DFT results

MS0 gives Ti6In2O [P-3m1] (started as P-3m1) a DOS within ~0.2 eV of EF of 0.954 states/eV per atom.
PBEsol predicts that Sc3Ir2Hg3 [P-62m] has a DOS within ~0.2 eV of EF of 0.658 states/eV per atom, a shear modulus (VRH average) of 45.14 GPa, a polycrystalline Young's modulus (Hill) of 119.9 GPa, a C11 of 182.1 GPa, a C12 of 104.0 GPa and a C13 of 76.06 GPa.
r²SCAN gives Ni3PtGe4 [Pm] (uniaxial strain ε = +3% along [010]) a DOS within ~0.2 eV of EF of 0.322 states/eV per atom, a strain energy per atom of 4.800 meV/atom and a uniaxial normal stress (compression negative) of 3.501 GPa.
LDA+U+SOC gives CuGdSi [P6_3/mmc] (-3% equibiaxial strain in (10-10)) a DOS within ~0.2 eV of EF of 0.374 states/eV per atom, a largest atomic spin magnetic moment of 6.871 Bohr magnetons and a maximum magnitude of the site-projected orbital moment of 0.008 Bohr magnetons.